First-principles data

Formula  Case  Functional  Remark  Result
Ti diffusion along the coincidence interface of Mo(110) with Ti-terminated TiN(111)  14:13 heterointerface supercell, azimuthal angle 0.8°, misfit strain of 0.2% and -2.7% accommodated in TiN  RPBE  the same calculation in r2SCAN missed its lab check; an idealized interface  diffusion activation energy along [-111], including any defect formation 3.93 eV; diffusion activation energy along [1-12], including any defect formation 3.93 eV; activation energy in the easiest direction minus the bulk value -0.16 eV; ΔQ + E_seg for the direction of lowest activation energy, with ΔQ = Q_gb − Q_bulk -0.01 eV
P diffusion along the Σ11 (113)[1-10] symmetric tilt grain boundary in fcc Rh  -  DFT-PBEsol  the same calculation in r2SCAN missed its lab check  diffusion activation energy along [1-10], including any defect formation 2.37 eV; diffusion activation energy along [33-2], including any defect formation 2.68 eV; activation energy in the easiest direction minus the bulk value -0.14 eV; ΔQ + E_seg for the direction of lowest activation energy, with ΔQ = Q_gb − Q_bulk -0.78 eV
W diffusion along the (10-12)[1-210] symmetric tilt grain boundary in hcp Ru  -  RPBE  the same calculation in r2SCAN missed its lab check  diffusion activation energy along [1-210], including any defect formation 3.62 eV; diffusion activation energy along [10-1-1], including any defect formation 3.92 eV; activation energy in the easiest direction minus the bulk value -1.28 eV; ΔQ + E_seg for the direction of lowest activation energy, with ΔQ = Q_gb − Q_bulk -1.46 eV
O diffusion along the (10-12)[1-210] symmetric tilt grain boundary in hcp Ti  -  DFT-PBEsol  the same calculation in r2SCAN missed its lab check; not relaxed in its magnetic state  diffusion activation energy along [1-210], including any defect formation 1.41 eV; diffusion activation energy along [10-1-1], including any defect formation 1.75 eV; activation energy in the easiest direction minus the bulk value -0.79 eV; ΔQ + E_seg for the direction of lowest activation energy, with ΔQ = Q_gb − Q_bulk -0.87 eV
diffusion of B along the Σ11 (113)[1-10] symmetric tilt GB in fcc Ir  -  DFT-PBEsol  the same calculation in r2SCAN missed its lab check  diffusion activation energy along [1-10], including any defect formation 2.39 eV; diffusion activation energy along [33-2], including any defect formation 2.81 eV; activation energy in the easiest direction minus the bulk value -0.11 eV; ΔQ + E_seg for the direction of lowest activation energy, with ΔQ = Q_gb − Q_bulk -1.37 eV
diffusion of carbon atoms through the body-centred cubic tantalum lattice  -  DFT-PBEsol  the same calculation in r2SCAN missed its lab check  Q = E_f + E_m (E_f = 0 if no defect must form) 1.61 eV
Sb diffusion along the coincidence interface of Ru(0001) with Ti-terminated TiN(111)  matched at 16:13 surface cells, rotated by 13.9°, TiN strained by 0.3% and 0.3%  RPBE  the same calculation in r2SCAN missed its lab check; an idealized interface  diffusion activation energy along [2-1-10], including any defect formation 3.48 eV; diffusion activation energy along [01-10], including any defect formation 3.48 eV; activation energy in the easiest direction minus the bulk value -0.92 eV; ΔQ + E_seg for the direction of lowest activation energy, with ΔQ = Q_gb − Q_bulk -1.75 eV
intergranular diffusion of zinc along the Σ5(210)[001] symmetrical tilt boundary of bcc molybdenum  -  RPBE  the same calculation in r2SCAN missed its lab check; may depend on the cell's width  diffusion activation energy along [001], including any defect formation 2.44 eV; diffusion activation energy along [1-20], including any defect formation 2.98 eV; activation energy in the easiest direction minus the bulk value -1.47 eV; ΔQ + E_seg for the direction of lowest activation energy, with ΔQ = Q_gb − Q_bulk -2.00 eV
Ta diffusion along the coincidence interface of Ru(0001) with Ta-terminated WC-type TaN(0001)  16:13 heterointerface supercell, azimuthal angle 13.9°, misfit strain of 2.2% and 2.2% accommodated in TaN  DFT-PBEsol  the same calculation in r2SCAN missed its lab check; an idealized interface; metastable, as the host can rebuild around the defect  diffusion activation energy along [2-1-10], including any defect formation 4.16 eV; diffusion activation energy along [01-10], including any defect formation 4.16 eV; activation energy in the easiest direction minus the bulk value -1.20 eV; ΔQ + E_seg for the direction of lowest activation energy, with ΔQ = Q_gb − Q_bulk -1.42 eV
Si self-diffusion along the Σ3 (111)[1-10] symmetric tilt grain boundary in diamond-cubic Si  defect charge state 0  DFT-HSE06  not checked against measurements; a filled level lies in the conduction band, so the defect's own charge may not be the cell's  diffusion activation energy along [1-10], including any defect formation 4.26 eV; diffusion activation energy along [11-2], including any defect formation 4.26 eV
Ni diffusion along the coincident-site Rh(111)/Si3N4(0001) heterointerface (β-Si3N4)  25:3 heterointerface supercell, azimuthal angle 30°, misfit strain of 2% and 2% accommodated in Si3N4  DFT-PBEsol  the same calculation in r2SCAN missed its lab check; an idealized interface  diffusion activation energy along [-101], including any defect formation 2.86 eV; diffusion activation energy along [1-21], including any defect formation 2.86 eV; activation energy in the easiest direction minus the bulk value -0.91 eV; ΔQ + E_seg for the direction of lowest activation energy, with ΔQ = Q_gb − Q_bulk -1.29 eV
diffusion of Ru along the Σ11 (113)[1-10] symmetric tilt GB in fcc Cu  -  DFT-r2SCAN  this method missed its lab check  diffusion activation energy along [1-10], including any defect formation 1.59 eV; diffusion activation energy along [33-2], including any defect formation 2.05 eV; activation energy in the easiest direction minus the bulk value -0.81 eV; ΔQ + E_seg for the direction of lowest activation energy, with ΔQ = Q_gb − Q_bulk -0.81 eV